Formula & Symmetry & Case & Theory & Nearest-neighbour distance dNN of B (neighbour: S), charge +3 [Å] & Displacement of B from the lattice site in charge state +3 [Å] & Nearest-neighbour distance dNN of B (neighbour: S), charge +1 [Å] & Displacement of B from the lattice site in charge state +1 [Å] & Nearest-neighbour distance dNN of B (neighbour: Cd), charge -1 [Å] & Displacement of B from the lattice site in charge state -1 [Å] \\
\hline
zinc-blende CdS & F-43m & B on S's site & hybrid DFT (HSE06) & 1.82 & 3.08 & 1.83 & 2.91 & 2.24 & 0.08 \\